Calculated properties

We ran r²SCAN+rVV10 on the reaction [C2H3O2]* + MoO2Br2 → Br* + [C2H3O2]MoO2Br at a full inhibitor layer of acetic acid (bound by AcOH + OH* → C2H3O2* + H2O; 3.4 per nm²), less one molecule per cell, on amorphous SiO2 surface bearing 4.1 OH groups per nm² (1.45 nm² cell) (remark: one patch of a glass that a learned potential made; the slab has a lower form) and found that its Bader charge of the reacting Si atom at the transition state is 3.21 e, its Bader charge of the reacting O atom at the transition state is -1.33 e, its Bader charge of the reacting Mo atom at the transition state is 2.48 e and its Bader charge of the reacting Br atom at the transition state is -0.63 e.
When an O atom (neighbours Ga at 1.81 Å (which has 4 O), In at 2.04 Å (4 O), Zn at 2.40 Å (5 O); 3.43 Å from the defect) at an O vacancy (charge 0; the missing O was bonded to 1 In and 2 Zn; nearest metals In at 2.0 Å, Zn at 2.2 Å, Zn at 2.6 Å, Ga at 3.1 Å and Ga at 3.3 Å) in low-density a-InGaZnO4 (ρ = 4.75 g/cm³) is calculated with LAK with a full core hole on r²SCAN geometries (remark: such values missed their lab check; a learned potential made the glass; includes a lasting rearrangement of the glass), the shift of the onset of the O K-edge absorption (relative to the same atom without the defect) is -0.90 eV and the shift of the centroid of the O K-edge absorption (relative to the same atom without the defect) is -0.26 eV.